First-principles data

Fd-3m diamond containing 1.4×10²¹ cm⁻³ of substitutional Al (0.781% of all C sites), periodic dopants in charge state q = 0, undoped lattice parameters from r2SCAN, w/o SOC; LAK on r²SCAN geometries (remark: not checked against measurements; its carriers are neither clearly free nor bound; the valence band edge is ill-defined); calculated minority-spin in-gap impurity band centroid above the valence band edge 0.34 eV; calculated E<sub>min</sub> − E<sub>V</sub> for the minority-spin impurity band in the band gap 0.19 eV; calculated E<sub>top</sub> − E<sub>VBM</sub> of the minority-spin in-gap impurity band 0.57 eV; minority-spin (↓) in-gap IB filling 56 %; Al contribution to the minority-spin impurity band in the band gap 13 %; contribution from the neighbours of Al to the impurity band in the band gap (minority spin) 33 %
W-doped MgZnO<sub>2</sub> (Pmc2₁), 6.25% W_Zn, 1.3×10²¹ cm⁻³, ordered alloy, periodic array of neutral dopants, at the undoped r2SCAN lattice, site symmetry 1, no spin-orbit coupling; r²SCAN (remark: not checked against measurements; another form is close in energy, and other methods may prefer it); calculated minority-spin in-gap impurity band centroid above the valence band edge 2.20 eV; calculated E<sub>min</sub> − E<sub>V</sub> for the minority-spin impurity band in the band gap 1.92 eV; calculated E<sub>top</sub> − E<sub>VBM</sub> of the minority-spin in-gap impurity band 2.27 eV; minority-spin (↓) in-gap IB filling 100 %; W contribution to the minority-spin impurity band in the band gap 24 %; contribution from the neighbours of W to the impurity band in the band gap (minority spin) 16 %